Task: estimate the r2SCAN+U result for Bi2ZnFeO6 [R3].
Answer: stiffness coefficient c<sub>15</sub> 1.2 GPa

Q: What does r²SCAN give for intermetallic LaFe<sub>2</sub>In [Pmma]?
A: The μ_La is -0.20 Bohr magnetons and the μ_In is -0.07 Bohr magnetons.

Task: estimate the HSE result for SrCm<sub>2</sub>F<sub>8</sub> [C2/m].
Answer: calculated minimum direct band gap 7.08 eV and calculated E<sub>g</sub> (with SOC) 6.11 eV

Q: What does HSE give for CsC2N5 [C2/c]?
A: The calculated minimum direct band gap is 5.59 eV and the calculated E<sub>g</sub> (with SOC) is 5.59 eV.